{"compound": "pre-reaction complex in the gas-phase reaction of MoCl5 with cyclo[OSiH2OSiH2] to give Mo(OSiH2OSiH2Cl)Cl4", "system": "doublet; second reactant: a molecular model of a siloxane ring of two Si; surface modeled: silica", "method": "ωB97X-D3(BJ)", "S − S(separated reactants) at 298 K and 1 bar [J/(mol K)]": -162.2, "Hirshfeld charge of the first reactant fragment [e]": -0.07, "excess of spin-up over spin-down electrons on the first reactant's atoms": 1.00}
{"compound": "reaction of [VO2(OH)2]⁻ with H2O2 in water to give [VO(O2)(OH)2]⁻ and H2O", "system": "ligand, in any protonation state: peroxide", "method": "ωB97M-V/SMD//B3LYP-D4 with no outer waters", "remark": "not checked against measurements, and ωB97M-V/SMD's mean absolute error on binding constants is 8.1 log units", "decadic logarithm of Keq at 25 °C": 4.3, "standard reaction free energy ΔG° at 25 °C [kJ/mol]": -24.8}
{"compound": "rearrangement of Ti(NH2)Cl2* into Ti(HCl)(NH)Cl* on the N/Ti termination of TiN(100)", "method": "r²SCAN+rVV10//rev-vdW-DF2", "remark": "this method puts whole depositions too far uphill", "ΔE of reaction with adsorbates at infinite separation [eV]": 2.51}
{"compound": "fluorosilicate glass (SiOF) with 7% F (modelled as Si36F8O68)", "system": "reaction Si-F + HCl → Si-Cl + HF of one molecule with one Si-F bond, at one 1.58 Å bond picked as typical, with the attacked Si bonded to F at 1.58, O at 1.60, O at 1.60 and O at 1.62 Å, and the leaving F to 1 Si, with the molecule beside it, before it reacts", "method": "r²SCAN+rVV10", "remark": "the glass is a bond-switching model", "net charge on the attacked Si by Bader partitioning [e]": 3.28, "Bader effective charge of the departing F atom [e]": -0.84, "partial charge (Bader) on the molecule's Cl [e]": -0.32, "QTAIM charge of the transferred H atom [e]": 0.34}
{"compound": "MoO2(CH3)I* on Mo(321)", "method": "rev-vdW-DF2", "remark": "some starts fell apart, so it may be short-lived", "Bader charge on the adsorbate (net) [e]": -2.10, "adsorption-induced work function change at a coverage of one adsorbate per 1.11 nm² [eV]": -0.06, "ω_max of the adsorbate (harmonic) [cm-1]": 2995}
{"compound": "Ca-substituted Pbca ZrO2 (antipolar orthorhombic), Ca/(all cations) = 3.12%, compensating O vacancy site fraction = 1.56%", "system": "clamped to the polar phase's (001) plane at +2% biaxial strain, in its own lowest orientation, one quasi-random Zr31CaO63 cell", "method": "HSE06 on r²SCAN+rVV10 geometries", "remark": "not checked against measurements", "calculated bandgap (counting any defect levels) [eV]": 5.30}
{"compound": "cubic Cu", "space_group": "Fm-3m", "system": "freestanding [100]-oriented nanowire, 0.92 nm in diameter,, 21 atoms per repeat", "method": "RPBE on rescaled r²SCAN geometries", "remark": "this method missed its lab check on elements' work functions", "work function Φ [eV]": 4.08}
{"compound": "elementary step SiFI2* → SiI2* + F* on the Ni-terminated (100) surface of δ-Ni2Si (axes b < a < c)", "method": "r²SCAN+rVV10//rev-vdW-DF2", "remark": "the same calculation in rev-vdW-DF2 missed its lab check", "Ea from the adsorbed reactant [eV]": 1.78}
{"compound": "the reaction RuCp2* → Ru(cyclo[CCHCHCHCH])(Cp)* + H* on Ru(0001) precovered with 7.5 NH per nm²", "system": "1.59 nm² cell", "method": "RPBE//rev-vdW-DF2", "remark": "any barrier to entering the layer is left out", "apparent activation energy relative to the gas-phase reactant [eV]": 1.51}
{"compound": "a parallel bilayer of InSe sliding from AbbA BccB to AbbA CaaC stacking", "system": "at -4% biaxial strain, sites lettered from the bottom, anions in capitals", "method": "rev-vdW-DF2", "remark": "not checked against measurements; sensitive to the choice of valence shells", "layer-layer binding energy [meV/Å²]": 16.17, "potential energy barrier for sliding one layer over the other [meV per unit cell]": 15.27, "area-normalized sliding barrier [meV/Å²]": 1.175, "critical shear stress for interlayer sliding [MPa]": 265}
{"compound": "HfZrO4", "space_group": "Pc", "system": "Al on Hf's site, polar orthorhombic phase, Hf and Zr in alternate (001) planes, charge +1, spin 1, about C1 symmetry, nucleus: O with 2 Zr at 2.04 to 2.16 Å and 1 Hf at 2.05 Å, 2.72 Å from the atom with the most spin", "method": "HSE06", "remark": "a lower, rearranged state exists", "¹⁷O A_iso [MHz]": -6.22, "A_dip(¹⁷O) (A∥ = A_iso + 2A_dip) [MHz]": -3.63, "CQ(¹⁷O) [MHz]": -1.44, "η": 0.43, "spin density integrated over the atom's Voronoi cell [electrons]": 0.040, "PAW-sphere s spin population of the atom [electrons]": 0.002}
{"compound": "wurtzite GaN with Zn on 25% of the cation sites and Hf on 25% of the cation sites", "system": "stress-free, one quasi-random Ga24Zn12Hf12N48 cell, single domain", "method": "LDA", "remark": "the same calculation in r2SCAN+rVV10 missed its lab check", "piezo coefficient d33 [pm/V]": 25.4, "piezo coefficient d31 [pm/V]": -9.2, "piezo coefficient d15 [pm/V]": -4.1, "substrate-clamped piezoelectric response d33,f along c [pm/V]": 13.66}